V5Au2Ge (vanadium gold germanide) [I4/mcm, no. 140] | r²SCAN | maximum on-site magnetic moment 1.82 Bohr magnetons | magnetic polarization J 0.00 T | magnitude of the spin polarization at the Fermi level 0.00 %
Zr2VMn3 intermetallic [P63/mmc, no. 194] | r²SCAN (remark: the magnetic order is undecided) | maximum on-site magnetic moment 2.99 Bohr magnetons | magnetic polarization J 0.47 T | magnitude of the spin polarization at the Fermi level 22 %
La3Y2Si5 (lanthanum yttrium silicide) [C2/c, no. 15] | r²SCAN | maximum on-site magnetic moment 0.07 Bohr magnetons | magnetic polarization J 0.01 T | magnitude of the spin polarization at the Fermi level 8 % | lowest energy among non-FM spin configurations, referenced to FM 8 meV per magnetic atom
MnInO2(BO3) [Pnna] | r2SCAN+U | maximum on-site magnetic moment 2.58 Bohr magnetons | magnetic polarization J 0.43 T | lowest energy among non-FM spin configurations, referenced to FM 1 meV per magnetic atom
Y2GaP3 (yttrium gallium phosphide) [Imm2, no. 44] | r2SCAN+rVV10 (remark: the magnetic order is undecided) | maximum on-site magnetic moment 0.34 Bohr magnetons | magnetic polarization J 0.01 T | magnitude of the spin polarization at the Fermi level 5 %
LiAlCr4O6 (lithium aluminum chromium oxide) [C222, no. 21] | r2SCAN+U | maximum on-site magnetic moment 2.88 Bohr magnetons | magnetic polarization J 0.00 T | lowest energy among non-FM spin configurations, referenced to FM -268 meV per magnetic atom
CuV2O5 (copper vanadium oxide) [Pmmn, no. 59] | r2SCAN+U | maximum on-site magnetic moment 0.41 Bohr magnetons | magnetic polarization J 0.00 T | lowest energy among non-FM spin configurations, referenced to FM -6 meV per magnetic atom
Mn5Pd4Sn3 intermetallic [I4/mmm, no. 139] | r²SCAN (remark: the magnetic order is undecided) | maximum on-site magnetic moment 4.22 Bohr magnetons | magnetic polarization J 0.25 T | magnitude of the spin polarization at the Fermi level 8 % | lowest energy among non-FM spin configurations, referenced to FM -109 meV per magnetic atom
Cu2RuS3 [I4/mmm] | r2SCAN+rVV10 (remark: the magnetic order is undecided) | maximum on-site magnetic moment 0.14 Bohr magnetons | magnetic polarization J 0.00 T | magnitude of the spin polarization at the Fermi level 0.00 % | lowest energy among non-FM spin configurations, referenced to FM 0.0 meV per magnetic atom
BaFeSn intermetallic [Pmma, no. 51] | r²SCAN (remark: the magnetic order is undecided) | maximum on-site magnetic moment 3.04 Bohr magnetons | magnetic polarization J 0.35 T | magnitude of the spin polarization at the Fermi level 38 % | lowest energy among non-FM spin configurations, referenced to FM 0.0 meV per magnetic atom
CuMgNiCoSe4 [Cmm2, no. 35] | r2SCAN+rVV10 | maximum on-site magnetic moment 1.79 Bohr magnetons | magnetic polarization J 0.05 T | magnitude of the spin polarization at the Fermi level 7 % | lowest energy among non-FM spin configurations, referenced to FM -35 meV per magnetic atom
CrTiF8 [P-1] | r2SCAN+U (remark: the magnetic order is undecided) | maximum on-site magnetic moment 1.55 Bohr magnetons | magnetic polarization J 0.05 T | lowest energy among non-FM spin configurations, referenced to FM -2 meV per magnetic atom